Computed values

crystal & space group & system & measured & functional & remark & result \\
\hline
zinc blende scandium mononitride & - & - & ScN (Fm-3m): band gap 0.9 eV & PBE0 & - & calculated band gap 4.36 eV \\
Co4GeSi & #187 & - & - & PBEsol & - & N(E) within ~0.2 eV of EF 0.980 states/eV per atom \\
InCo2AsO6 & #146 & - & - & PBE+U & - & heat of formation -1.60 eV per atom \\
Bi2Ba2O2Se3 & #12 & -0.75% strain applied along the [010] axis & - & PET-MAD-S 1.6 (machine-learned potential) & - & strain energy 0.300 meV per atom; axial stress under uniaxial loading (tensile positive) -0.482 GPa \\
zirconium orthosilicate & #65 & - & - & HSEsol & - & calculated min. direct gap 3.010 eV \\
Sb2S2Te & #139 & - & - & SevenNet-0 (machine-learned potential) & - & mean atomic volume 25.3 Å^3/atom \\
Sc3AlN4 & R-3m & -1% uniaxial strain along [11-20] & - & LDA & - & strain energy 1.291 meV per atom; axial stress under uniaxial loading (tensile positive) -4.107 GPa \\
Fe2CoPtB2 & Fmm2 & - & - & MACE-MPA-0 (machine-learned potential) & - & mean atomic volume 9.8 Å^3/atom \\
Bi2Ca4PN & #38 & in the Sr4Bi2PN lattice & - & r²SCAN & - & mean nearest-neighbour distance 2.828 Å; average distance from the Ca site to its first coordination shell 2.776 Å \\
NaFeSn & P63/mmc & - & - & PBE & not the ground state & mean atomic volume 19.5 Å^3/atom \\
Sc2BiTiO6 & #155 & under 4 GPa pressure & - & AM05+U & - & largest atomic spin magnetic moment 0.424 Bohr magnetons \\
Al2GaInN4 & #115 & - & - & r²SCAN & - & VRH shear modulus G 99.44 GPa; Hill-averaged Young's modulus 253.6 GPa; elastic constant C11 361.8 GPa; elastic constant C12 55.21 GPa; elastic constant C13 149.4 GPa \\